Computed values

Formula, Symmetry, Theory, Mean atomic volume [Å3/atom]
Sb2S2Se, R-3m, r2SCAN+rVV10+SOC, 25